First-principles data

PBEsol gives MoNiAl2 (Fm-3m) a mean atomic volume of 13.3 Å³/atom.

PBEsol gives Pd2GeSi (Pmn21, No. 31) ((100) plane strained biaxially by -2%) a mean density of states in a window of roughly ±0.2 eV centred on EF of 0.228 states/eV per atom, a ΔE vs. the undeformed cell of 3.862 meV/atom and an average in-plane stress (σxx + σyy)/2 (tensile > 0) of -2.570 GPa.

PBE gives Ga3B3N5As (Cm, No. 8) a mean atomic volume of 11.6 Å³/atom.

PBE+U predicts that strontium calcium vanadium oxide (Sr3CaV2O9) (P-62c, No. 190) has a computed Eg sampled on the k-grid (possibly larger than the full-zone gap, set to 0 when less than 0.1 eV) of 2.24 eV.

PBEsol gives the Ta-Nb-Co compound Ta3NbCo8 (P3m1, No. 156) a formation energy of -0.24 eV atom⁻¹.

r²SCAN+D3(BJ) predicts that GaB3As2Sb2 (P3m1, No. 156) (under 12 GPa pressure) has a mean density of states in a window of roughly ±0.2 eV centred on EF of 0.069 states/eV per atom.

LDA predicts that Ti4MoN5 (C2/m) has a mean density of states in a window of roughly ±0.2 eV centred on EF of 0.377 states/eV per atom.

PW91 predicts that Li3SeS2 (P4/mmm) (at 20 GPa) has a mean density of states in a window of roughly ±0.2 eV centred on EF of 0.233 states/eV per atom.

PET-OMat-S+D3(BJ) (machine-learned potential) gives zinc tin nitride (ZnSnN2) (F-43m, No. 216) an arithmetic mean of the Voigt and Reuss shear moduli of 61.71 GPa, an E_Hill of 160.0 GPa, a highest zone-center phonon frequency of the computed cell of 617.2 cm-1 and an E − E(R3m ordering) of 7.082 meV/atom.

rev-vdW-DF2 predicts that hafnium titanium telluride (Hf2TiTe6) (P-3m1, No. 164) has a mean atomic volume of 28.6 Å³/atom.

GW (G0W0@PBE) predicts that BeZnSe2 (P3m1) (+4.5% shear strain between [1-100] and [0001]) has a computed min. direct gap of 3.474 eV.

Experiment gives unstrained MnNi3 (Cu3Au type, Pm-3m) a saturation moment per atom of 1.1 μB (0 K, ordered). PBE gives the Mn-Ni compound MnNi3 (P4/mmm, No. 123) (uniaxial strain ε = -0.8% along [001]) a magnetic moment of 0.00 μ_B/atom.